DFT results

O6 Pb1 Ru1 Te1 in P312, trigonal | r²SCAN | electron density-of-states effective mass: 15 m0 | Nc at 300 K: 1.4e+21 per cm³ | separation between the lowest conduction band and the next one of the same spin: 0.01 eV | effective hole mass: 2.5 m0 | hole DOS effective mass: 4.9 m0 | effective density of states in the valence band at 300 K: 2.7e+20 per cm³
Ba2 F10 Zn3 in C2/m, monoclinic | r²SCAN | electron density-of-states effective mass: 0.52 m0 | Nc at 300 K: 9.5e+18 per cm³ | energy offset of the second conduction band from the first: 1.86 eV | effective hole mass: 10 m0 | hole DOS effective mass: 15 m0 | effective density of states in the valence band at 300 K: 1.5e+21 per cm³
Zn2NiF6 in C2/m | r2SCAN+U | electron density-of-states effective mass: 19 m0 | Nc at 300 K: 2.1e+21 per cm³ | separation between the lowest conduction band and the next one of the same spin: 0.00 eV | effective hole mass: 4.0 m0 | hole DOS effective mass: 15 m0 | effective density of states in the valence band at 300 K: 1.4e+21 per cm³
C3H4KN3OS3 in P-1, triclinic | r2SCAN+rVV10 | electron density-of-states effective mass: 4.0 m0 | Nc at 300 K: 2e+20 per cm³ | energy offset of the second conduction band from the first: 0.17 eV | effective hole mass: 6.2 m0 | hole DOS effective mass: 4.9 m0 | effective density of states in the valence band at 300 K: 2.7e+20 per cm³
Fe1 In2 O8 Pu1 in Cmmm, orthorhombic | r2SCAN+U | electron density-of-states effective mass: 3.3 m0 | Nc at 300 K: 1.5e+20 per cm³ | separation between the lowest conduction band and the next one of the same spin: 0.26 eV | effective hole mass: 1.7 m0 | hole DOS effective mass: 2.7 m0 | effective density of states in the valence band at 300 K: 1.1e+20 per cm³
Bi1 Ga1 Sr2 Te5 in Cmc21, orthorhombic | r2SCAN+rVV10 | electron density-of-states effective mass: 0.21 m0 | Nc at 300 K: 2.4e+18 per cm³ | energy offset of the second conduction band from the first: 0.66 eV | effective hole mass: 0.56 m0 | hole DOS effective mass: 1.4 m0 | effective density of states in the valence band at 300 K: 4.2e+19 per cm³
I3 Rb1 Ti1 in C2/m, monoclinic | r2SCAN+U+rVV10 | electron density-of-states effective mass: 13 m0 | Nc at 300 K: 1.1e+21 per cm³ | separation between the lowest conduction band and the next one of the same spin: 0.02 eV | effective hole mass: 6.3 m0 | hole DOS effective mass: 4.9 m0 | effective density of states in the valence band at 300 K: 2.7e+20 per cm³
O12 S3 V1 in P-1, triclinic | r2SCAN+rVV10 | electron density-of-states effective mass: 10 m0 | Nc at 300 K: 8.5e+20 per cm³ | separation between the lowest conduction band and the next one of the same spin: 0.00 eV | spin splitting between the conduction band edges: 1.51 eV | effective hole mass: 6.2 m0 | hole DOS effective mass: 6.7 m0
B2 K2 O6 U1 in R-3m, rhombohedral | r2SCAN+U | electron density-of-states effective mass: 1.5 m0 | Nc at 300 K: 4.4e+19 per cm³ | separation between the lowest conduction band and the next one of the same spin: 0.47 eV | spin splitting between the conduction band edges: 0.87 eV | effective hole mass: 9.6 m0 | hole DOS effective mass: 5.7 m0
CaEu2B10O19 in C2 | r²SCAN | electron density-of-states effective mass: 13 m0 | Nc at 300 K: 1.2e+21 per cm³ | separation between the lowest conduction band and the next one of the same spin: 0.03 eV | spin splitting between the conduction band edges: 4.02 eV | effective hole mass: 8.9 m0 | hole DOS effective mass: 8.6 m0
As1 Ca2 Cl3 Yb1 in P4/mmm, tetragonal | r2SCAN+rVV10 | electron density-of-states effective mass: 0.76 m0 | Nc at 300 K: 1.7e+19 per cm³ | energy offset of the second conduction band from the first: 0.00 eV | effective hole mass: 16 m0 | hole DOS effective mass: 14 m0 | effective density of states in the valence band at 300 K: 1.3e+21 per cm³
Br8 Fe2 K1 Mn1 in P1, triclinic | r2SCAN+U+rVV10 | electron density-of-states effective mass: 7.3 m0 | Nc at 300 K: 5e+20 per cm³ | separation between the lowest conduction band and the next one of the same spin: 0.08 eV | spin splitting between the conduction band edges: 2.56 eV | effective hole mass: 7.8 m0 | hole DOS effective mass: 5.3 m0
Mg1 O6 V2 in P21, monoclinic | r²SCAN | electron density-of-states effective mass: 3.3 m0 | Nc at 300 K: 1.5e+20 per cm³ | energy offset of the second conduction band from the first: 0.22 eV | effective hole mass: 2.3 m0 | hole DOS effective mass: 4.1 m0 | effective density of states in the valence band at 300 K: 2.1e+20 per cm³
H3 Np1 in Cmc21, orthorhombic | r²SCAN | electron density-of-states effective mass: 1.3 m0 | Nc at 300 K: 3.6e+19 per cm³ | separation between the lowest conduction band and the next one of the same spin: 0.24 eV | spin splitting between the conduction band edges: 0.03 eV | effective hole mass: 29 m0 | hole DOS effective mass: 17 m0
Bi1 Lu1 Te3 in R3m, rhombohedral | r2SCAN+rVV10 | electron density-of-states effective mass: 2.1 m0 | Nc at 300 K: 7.6e+19 per cm³ | energy offset of the second conduction band from the first: 0.12 eV | effective hole mass: 0.56 m0 | hole DOS effective mass: 0.76 m0 | effective density of states in the valence band at 300 K: 1.7e+19 per cm³
TlMnSnCl5 in C2/c | r2SCAN+U+rVV10 | electron density-of-states effective mass: 2.0 m0 | Nc at 300 K: 7.1e+19 per cm³ | separation between the lowest conduction band and the next one of the same spin: 0.10 eV | effective hole mass: 2.1 m0 | hole DOS effective mass: 3.3 m0 | effective density of states in the valence band at 300 K: 1.5e+20 per cm³
Ca3 Cl2 O6 Se2 in C2, monoclinic | r²SCAN | electron density-of-states effective mass: 3.4 m0 | Nc at 300 K: 1.6e+20 per cm³ | energy offset of the second conduction band from the first: 0.72 eV | effective hole mass: 4.2 m0 | hole DOS effective mass: 8.8 m0 | effective density of states in the valence band at 300 K: 6.6e+20 per cm³
Eu1 Ge1 Se4 Sr1 in Ama2, orthorhombic | r2SCAN+rVV10 | electron density-of-states effective mass: 0.52 m0 | Nc at 300 K: 9.3e+18 per cm³ | separation between the lowest conduction band and the next one of the same spin: 0.57 eV | hole DOS effective mass: 39 m0 | effective density of states in the valence band at 300 K: 6.2e+21 per cm³ | splitting between the top valence band and the next same-spin band: 0.00 eV
Al1 Ca2 O5 Ti1 in Cc, monoclinic | r2SCAN+U | electron density-of-states effective mass: 1.0 m0 | Nc at 300 K: 2.7e+19 per cm³ | separation between the lowest conduction band and the next one of the same spin: 0.50 eV | spin splitting between the conduction band edges: 0.44 eV | effective hole mass: 8.2 m0 | hole DOS effective mass: 12 m0
Br3 Cl4 H1 K8 in R-3m, rhombohedral | r2SCAN+rVV10 | electron density-of-states effective mass: 0.65 m0 | Nc at 300 K: 1.3e+19 per cm³ | energy offset of the second conduction band from the first: 0.78 eV | effective hole mass: 21 m0 | hole DOS effective mass: 18 m0 | effective density of states in the valence band at 300 K: 1.9e+21 per cm³
BaSr3Bi2O in I4mm | r2SCAN+rVV10 | electron density-of-states effective mass: 0.29 m0 | Nc at 300 K: 4e+18 per cm³ | energy offset of the second conduction band from the first: 0.61 eV | effective hole mass: 0.33 m0 | hole DOS effective mass: 1.3 m0 | effective density of states in the valence band at 300 K: 3.6e+19 per cm³
Fr1 Li1 Pb1 S2 in C2/m, monoclinic | r2SCAN+rVV10 | electron density-of-states effective mass: 0.52 m0 | Nc at 300 K: 9.5e+18 per cm³ | energy offset of the second conduction band from the first: 0.53 eV | effective hole mass: 2.3 m0 | hole DOS effective mass: 4.7 m0 | effective density of states in the valence band at 300 K: 2.6e+20 per cm³
S2 Tb1 in P21/c, monoclinic | r²SCAN | electron density-of-states effective mass: 0.39 m0 | Nc at 300 K: 6e+18 per cm³ | energy offset of the second conduction band from the first: 1.27 eV | effective hole mass: 0.39 m0 | hole DOS effective mass: 2.0 m0 | effective density of states in the valence band at 300 K: 6.9e+19 per cm³
Hf2 N2 O1 in P1, triclinic | r²SCAN | electron density-of-states effective mass: 0.68 m0 | Nc at 300 K: 1.4e+19 per cm³ | energy offset of the second conduction band from the first: 0.67 eV | effective hole mass: 2.9 m0 | hole DOS effective mass: 5.5 m0 | effective density of states in the valence band at 300 K: 3.2e+20 per cm³
CsBiCo2Cl8 in R-3 | r2SCAN+U+rVV10 | electron density-of-states effective mass: 18 m0 | Nc at 300 K: 1.9e+21 per cm³ | separation between the lowest conduction band and the next one of the same spin: 0.18 eV | effective hole mass: 18 m0 | hole DOS effective mass: 17 m0 | effective density of states in the valence band at 300 K: 1.8e+21 per cm³
K1 Mo1 O6 P1 in Fddd, orthorhombic | r²SCAN | electron density-of-states effective mass: 6.4 m0 | Nc at 300 K: 4e+20 per cm³ | energy offset of the second conduction band from the first: 0.00 eV | effective hole mass: 7.4 m0 | hole DOS effective mass: 5.2 m0 | effective density of states in the valence band at 300 K: 3e+20 per cm³
Mg1 O16 P4 Sn2 Sr2 Zn2 in P1, triclinic | r²SCAN | electron density-of-states effective mass: 1.8 m0 | Nc at 300 K: 6.1e+19 per cm³ | energy offset of the second conduction band from the first: 1.38 eV | effective hole mass: 2.1 m0 | hole DOS effective mass: 5.8 m0 | effective density of states in the valence band at 300 K: 3.5e+20 per cm³
Al2 Br8 Ti1 in C2/c, monoclinic | r2SCAN+U+rVV10 | electron density-of-states effective mass: 11 m0 | Nc at 300 K: 9.8e+20 per cm³ | separation between the lowest conduction band and the next one of the same spin: 0.62 eV | effective hole mass: 27 m0 | hole DOS effective mass: 14 m0 | effective density of states in the valence band at 300 K: 1.3e+21 per cm³
B2 K3 Lu1 O6 in Pnnm, orthorhombic | r²SCAN | electron density-of-states effective mass: 0.57 m0 | Nc at 300 K: 1.1e+19 per cm³ | energy offset of the second conduction band from the first: 0.88 eV | effective hole mass: 2.4 m0 | hole DOS effective mass: 3.1 m0 | effective density of states in the valence band at 300 K: 1.4e+20 per cm³
Ba2 Bi3 Mg2 in C2/m, monoclinic | r2SCAN+rVV10 | electron density-of-states effective mass: 0.43 m0 | Nc at 300 K: 7.2e+18 per cm³ | energy offset of the second conduction band from the first: 0.48 eV | effective hole mass: 0.42 m0 | hole DOS effective mass: 0.98 m0 | effective density of states in the valence band at 300 K: 2.4e+19 per cm³
Fr2NaCmCl6 in Fm-3m | r2SCAN+rVV10 | electron density-of-states effective mass: 18 m0 | Nc at 300 K: 1.9e+21 per cm³ | separation between the lowest conduction band and the next one of the same spin: 0.14 eV | spin splitting between the conduction band edges: 1.07 eV | effective hole mass: 4.1 m0 | hole DOS effective mass: 6.1 m0
Fe1 Nb1 O4 in Pna21, orthorhombic | r2SCAN+U | electron density-of-states effective mass: 7.2 m0 | Nc at 300 K: 4.9e+20 per cm³ | separation between the lowest conduction band and the next one of the same spin: 0.00 eV | effective hole mass: 1.9 m0 | hole DOS effective mass: 2.5 m0 | effective density of states in the valence band at 300 K: 9.6e+19 per cm³